| compound | space group | case | functional | r2SCAN Ziman electron-phonon resistivity at 77 K, SOC-corrected where applicable [μΩ cm] |
|---|---|---|---|---|
| GaRhTa | P63/mmc, hexagonal | spin-orbit: if heavy | the Boltzmann equation for a metal (r2SCAN, scaled by Ziman's formula, with PBEsol's spin-orbit correction) | 4.68 |